Compound  Method  Remark  Reaction Gibbs free energy at 700 K and 1 bar [kJ mol⁻¹]
gas-phase reaction Hf(SiMe3)(OMe)3 → Hf(OMe)3 + SiMe3  ωB97M-V//PBE0-D3(BJ)  not checked against measurements  139
the gas-phase reaction AlCp3 → AlCp2 + Cp  ωB97M-V//PBE0-D3(BJ)  not checked against measurements  126